Computed values

Au₂NiSb₆ (P3̄1m)
functional: DFT (PBEsol)
density of states within about 0.2 eV of the Fermi level: 0.383 states/eV per atom
shear modulus (Hill average): 33.64 GPa
Young's modulus (Hill average): 88.99 GPa
elastic constant C11: 130.2 GPa
elastic constant C12: 60.10 GPa
elastic constant C13: 68.53 GPa

Ti2Sn (Cmcm), (001) surface, 11.1 Å film
functional: r2SCAN meta-GGA
density of states within about 0.2 eV of the Fermi level: 1.377 states/eV per atom

L12 Rh₃Sc
functional: r2SCAN meta-GGA
density of states within about 0.2 eV of the Fermi level: 0.807 states/eV per atom
mean Fermi velocity: 4.382 10⁵ m/s

Cu₃Ge₂La (101̄0) (P6₃/mmc), 3.5 Å film
functional: DFT (PBEsol)
remark: doubtful
density of states within about 0.2 eV of the Fermi level: 0.485 states/eV per atom